Compound & Theory & Distance to the nearest Re atom (at its lowest site) [Å] & Height above the clean surface's outermost atom (at its lowest site) [Å] & Bader charge (at its lowest site) [e] & Magnitude of its Hirshfeld spin moment (at its lowest site) [μB] & Energy in the hcp hollow less that in the fcc hollow [eV] \\
\hline
Sb adatom on Re(0001) & r2SCAN+rVV10 & 2.72 & 2.26 & 0.02 & 0.00 & 0.116 \\